Simulation summary

At the DFT-LDA level, CaSrBa2S4 (space group P2/m) (+2.25% uniaxial strain along [100]) shows a calculated band gap of 1.9 eV.